{"compound": "Ca3Fe2Cu2As4", "space_group": "Pm", "system": "(001) surface", "method": "r2SCAN meta-GGA", "surface energy σ [J m⁻²]": 0.51}
{"compound": "ZrTiVMn3", "space_group": "P4mm", "method": "r2SCAN meta-GGA", "computed VBM–CBM gap [eV]": 0.00}
{"compound": "Ti5Pt3C", "space_group": "P63/mcm", "method": "a learned potential, on a structure that the potential relaxed and DFT didn't", "volume of the MLFF-optimized structure without DFT optimization [A^3/atom]": 14.44, "ΔEf with both energy and relaxation from an ML potential instead of DFT [eV per atom]": -0.847, "MLIP energy above competing phases (MLIP-relaxed structure, no DFT relaxation) [meV per atom]": 37}
{"compound": "TiGa3Si2", "space_group": "P4/mbm", "method": "r2SCAN meta-GGA", "total magnetic moment per atom [μ_B/atom]": 0.00}
{"compound": "Li2FeF4", "space_group": "P-42m", "method": "r²SCAN+U", "D_calc [g/cm³]": 2.76, "energy above the lowest-energy combination of other phases [meV per atom]": 137}
{"compound": "SrLuMgZr2N5", "space_group": "R3m", "method": "r2SCAN meta-GGA", "bulk modulus B [GPa]": 173}
{"compound": "TiIr2O6", "space_group": "P2_1/c", "method": "r2SCAN meta-GGA", "D_calc [g/cm³]": 9.29, "energy above the lowest-energy combination of other phases [meV per atom]": 12, "cohesive energy [eV per atom]": 5.73, "DOS at the Fermi level [per eV per atom]": 0.33}
{"compound": "MnV4O5", "space_group": "Cmcm", "method": "r²SCAN+U", "shear modulus [GPa]": 91, "Young's modulus of elasticity [GPa]": 234}
{"compound": "Ag2ScCl7", "space_group": "C2/m", "method": "r²SCAN+rVV10", "D_calc [g/cm³]": 3.41, "energy above the lowest-energy combination of other phases [meV per atom]": 27, "cohesive energy [eV per atom]": 3.30}
{"compound": "TlCu3Ti2Se5", "space_group": "Cmcm", "system": "double counting: fixed, bands: pbesol, kelvin: 600", "method": "PBEsol+DMFT at 600 K with a fixed double counting, paramagnetic", "computed paramagnetic-phase band gap from dynamical mean-field theory [eV]": 0.0, "DMFT mass enhancement": 2.31, "Sommerfeld coefficient γ per formula unit from DMFT [mJ/(mol K²)]": 69.9, "largest PM-state long-lived site magnetic moment along one axis calculated with DMFT [μ_B]": 0.95, "maximum instantaneous local moment along a single axis (DMFT) [μ_B]": 1.66}
{"compound": "Si3As2Se3", "space_group": "P1", "method": "r²SCAN+rVV10", "total magnetic moment per atom [μ_B/atom]": 0.00}
{"compound": "Ca2YP", "space_group": "P3m1", "method": "r2SCAN meta-GGA", "max. atomic moment [μ_B]": 0.06, "Js [T]": 0.01, "magnitude of the spin polarization at the Fermi level [%]": 35}
{"compound": "RuVO4", "space_group": "Cc", "method": "r²SCAN+U", "ΔEf [eV per atom]": -1.84}
{"compound": "MgNb2RuSe6", "space_group": "P-1", "method": "r²SCAN+rVV10", "mean atomic volume [A^3/atom]": 20.8}
{"compound": "ZrV2S5", "space_group": "C2/m", "method": "r²SCAN+rVV10", "remark": "the magnetic order is undecided", "total magnetic moment per atom [μ_B/atom]": 0.47}
{"compound": "FeGaGe2", "space_group": "P-3m1", "method": "r2SCAN meta-GGA", "ΔEf [eV per atom]": 0.13}
{"compound": "Ta2VN5", "space_group": "P2_1/c", "method": "r²SCAN+rVV10", "total magnetic moment per atom [μ_B/atom]": 0.00}
{"compound": "Y2Zn2O5", "space_group": "Fdd2", "method": "r2SCAN meta-GGA", "computed smallest valence-to-conduction band separation at the same k-point [eV]": 2.98}
{"compound": "Rb2K2TiSiF12", "space_group": "P-3m1", "method": "r2SCAN meta-GGA", "total magnetic moment per atom [μ_B/atom]": 0.00}
{"compound": "antiperovskite Co3ZnC", "method": "r2SCAN meta-GGA", "D_calc [g/cm³]": 8.20, "cohesive energy [eV per atom]": 4.55, "DOS at the Fermi level [per eV per atom]": 0.376}
{"compound": "AsTeCl(0001) slab", "space_group": "P3c1", "method": "r²SCAN+rVV10", "surface energy σ [J m⁻²]": 0.22}
{"compound": "TiMn2C2", "space_group": "R-3m", "method": "r2SCAN meta-GGA", "ΔEf [eV per atom]": -0.40}
{"compound": "MnZrO3", "space_group": "R3c", "method": "r²SCANh", "total magnetic moment per atom [μ_B/atom]": 0.00}
{"compound": "monoclinic InSe", "method": "r²SCAN+rVV10", "D_calc [g/cm³]": 6.04, "energy above the lowest-energy combination of other phases [meV per atom]": 14, "cohesive energy [eV per atom]": 3.31, "observed": "InSe (phase not stated): density 5560 kg/m³"}
{"compound": "Cu2NiO3", "space_group": "Pmmn", "method": "r²SCAN+U+rVV10", "mean atomic volume [A^3/atom]": 9.6}
{"compound": "ZrGe7", "space_group": "Cmcm", "method": "r2SCAN meta-GGA", "remark": "the magnetic order is undecided", "max. atomic moment [μ_B]": 0.15, "Js [T]": 0.00, "magnitude of the spin polarization at the Fermi level [%]": 0.00, "ferromagnetic stabilization energy relative to the lowest competing magnetic order [meV per magnetic atom]": -3.1}
{"compound": "La12Fe6Sn", "space_group": "Im-3", "system": "element: Fe", "method": "r2SCAN meta-GGA", "range of ⁵⁷Fe Mössbauer isomer shifts across sites [mm/s]": 0.01, "iron-57 quadrupolar splitting (QS) [mm/s]": 0.53}
{"compound": "Cd2Sc2O5", "space_group": "P-3m1", "method": "r2SCAN meta-GGA", "total magnetic moment per atom [μ_B/atom]": 0.00}
{"compound": "Nb6InBi", "space_group": "Pm-3", "method": "r²SCAN+rVV10", "mean atomic volume [A^3/atom]": 18.8}
{"compound": "K9Co7O16", "space_group": "C2", "method": "r²SCAN+U", "bulk modulus B [GPa]": 44}
{"compound": "NiMoO3", "space_group": "P1", "method": "r²SCAN+U", "max. atomic moment [μ_B]": 1.64, "Js [T]": 0.00, "ferromagnetic stabilization energy relative to the lowest competing magnetic order [meV per magnetic atom]": -32}
{"compound": "TiIn2Sn", "space_group": "P2/m", "method": "r2SCAN meta-GGA", "max. atomic moment [μ_B]": 0.79, "Js [T]": 0.00, "magnitude of the spin polarization at the Fermi level [%]": 0.00, "ferromagnetic stabilization energy relative to the lowest competing magnetic order [meV per magnetic atom]": -24}